Simulation summary

[r²SCAN+rVV10] amorphous Si3N4 with 4.3 NH2 and 4.3 NH per nm², etch step (*N)3Si(NH2) + HF(g) + HF(g) → (*N)2SiF(NH2) + *NH + HF(g) (HF breaking the Si-N back bond, with a second HF as the proton's relay), Si site, starting Si-N bonds (Å): 1.73, 1.73, 1.79, 1.79, cell 1.16 nm² (remark: a proton is already shared or passed in the adsorbed state; one patch of a glass that a learned potential made; one site of one small amorphous model; the surface is metastable, as it has a lower form): zero-point correction to the co-adsorption energy of both molecules before reaction = 0.19 eV